Simulation summary

Calculations on TiPdZn2 (No. 59) with LDA yield a computed E_gap of 0.00 eV.

With RPA@r²SCAN, we obtain for Ru3PtAl4 (No. 47) a formation energy of -0.82 eV/atom.

With HISS, we obtain for AgAl3 (No. 47) (remark: doubtful) an average vF of 12.35 10⁵ m/s.

With r2SCAN, we obtain for BaPt2In (No. 166) a D(E) averaged from about 0.2 eV below to about 0.2 eV above EF of 0.393 states/eV per atom, an average vF of 5.856 10⁵ m/s, a direction-averaged ωp of 4.763 eV, a free-carrier plasma energy in the ab plane of 5.639 eV, a mean ρ0 × λ over crystal directions of 17.57 10⁻¹⁶ Ω m² and a basal-plane ρλ of 12.86 10⁻¹⁶ Ω m².